{"formula": "P-for-Si substitution at a Si dangling bond whose Si is back-bonded to two C and one N, near the nitrided SiO2/4H-SiC(11-20) interface", "case": "0.7 Å into the 4H-SiC from interface 2", "xc": "r²SCAN", "remark": "one site in one model; one charge is only metastable; the same calculation in HSE06 missed its lab check", "Et − Ev (+2/+1), 4H-SiC [eV]": -0.54, "Et − Ev (0/-1), 4H-SiC [eV]": 3.43, "Et − Ev (0/-2), 4H-SiC [eV]": 3.35, "Et − Ev (-1/-2), 4H-SiC [eV]": 3.27}